First-principles data

* Al substituting for Mo at the (211) twin boundary in C11b MoSi2, one segregated atom for every 0.85 nm² of boundary: DFT (PBEsol) (remark: not checked against measurements) min E_seg vs. substitutional solute in bulk MoSi2 (E_seg < 0: segregation favored) -1.59 eV
* Mo substituting for Si at the coincidence interface of tetragonal MoSi2(110) with N-terminated WC-type TaN(0001), one antisite atom per 0.71 nm², matched at 4:9 surface cells, rotated by 0.1°, TaN strained by 2.8% and 2.5%: RPBE (remark: not checked against measurements; an idealized interface, with no sites tried inside the TaN) min E_seg vs. substitutional solute in bulk MoSi2 (E_seg < 0: segregation favored) -3.20 eV
* Si substituting for Mo at the coincidence interface of tetragonal MoSi2(110) with Ti(0001), interfacial area of 0.71 nm² per antisite, 4:9 surface-cell matching, rotated 0.1°, strains of 2.8% and 2.5% applied to Ti: DFT (r2SCAN) (remark: not checked against measurements; an idealized interface, with no sites tried inside the Ti) min E_seg vs. substitutional solute in bulk MoSi2 (E_seg < 0: segregation favored) -4.97 eV